First-principles data

| Compound | Symmetry | Case | Functional | Remark | Result |
|---|---|---|---|---|---|
| CGaTa$_{2}$ MAX phase | - | - | r²SCAN | −0.24 eV on another face | energy of hydrogen adsorption with the regularized-restored SCAN (r²SCAN) functional -1.20 eV |
| rhombohedral AsO$_{64}$Sr$_{24}$V$_{15}$ | No. 160 | - | r²SCAN | - | net spin moment 0.0 μ_B/atom |
| SrGeTeO6 | P312 | - | r²SCAN+rVV10 | - | theoretical band-gap energy 4.0 eV |
| Ga₂AuTm(010) surface | Cmcm | - | r²SCAN | - | workfunction 4.5 eV |
| monoclinic AgCuGa$_{2}$Se$_{2}$Te$_{2}$ | No. 5 | (110) facet | r²SCAN+rVV10 | - | γ$_{surf}$ 0.4 J/m² |
| cubic BaPbO3 | Pm-3m | (100) surface | r²SCAN+rVV10 | - | workfunction 4.3 eV |
| orthorhombic copper manganese selenide Cu$_{2}$MnSe$_{4}$ | No. 74 | - | r²SCAN | - | average volume per atom 20 Å³ per atom |
| monoclinic As$_{3}$NSn$_{2}$Zn$_{2}$ | No. 5 | C$_{\mathrm{i}}$ defect | r²SCAN | - | C binding energy (one added atom) -2.14 eV; relaxation volume of one C interstitial 25.7 Å3; M$_{tot}$(host cell + one C atom) − M$_{tot}$(host cell) 0.00 μB |